Calculated properties

Q: What does r2SCAN ΔSCF on r2SCAN+rVV10 geometries give for an F atom (bonded to Si of the surface) of reacted XeF2 (split into Xe (with no bond to the surface), F (on Si) and CH3F (with CH3 from the slab, with no bond to the surface)) on α-cristobalite SiO₂(101) surface with 2.4 OSi(CH3)3 and 2.4 OH groups per nm² (0.61 nm⁻² coverage) (remark: its lab check passed, but had no case like this; one of several forms of this termination; other products may be lower)?
A: The F 1s XPS peak position on a binding-energy scale zeroed at the adsorbate-free surface's vacuum level and calibrated with one measured line is 691.24 eV.

Q: What does B3LYP-D4/C-PCM give for the third intermediate in the aqueous cleavage of the Si-O bond of Si(OPO(OH)2)(OSiH3)2-OSiH3 (a cluster model of SiO2) by water (3 further explicit waters, in pure water, associative path; at this point: adduct)?
A: The Si–O distance to the leaving group is 1.900 Å.

Task: estimate the optB88-vdW//rev-vdW-DF2 result for the reaction SiH3OC(CH3)(CHC(CH3)(O))* → acac* + SiH3* on Mo(321) (acac: acetylacetonate) (remark: the same calculation in rev-vdW-DF2 missed its lab check; a lower, chelated state may have been missed; it probably has a faster way to split).
Answer: activation energy (Ea) relative to the adsorbed reactant state 0.19 eV

Q: What does scalar-relativistic Hartree-Fock give for an isolated P⁰–Pb⁰ atom pair (state: lowest found, energy reference: free atoms) (remark: not checked against measurements; lacks spin-orbit coupling, which matters here)?
A: The E_int at R = 1.6 Å is 12.75 eV, the E_int at R = 1.8 Å is 4.917 eV, the E_int at R = 2 Å is 1.587 eV and the E_int at R = 2.2 Å is 0.051 eV.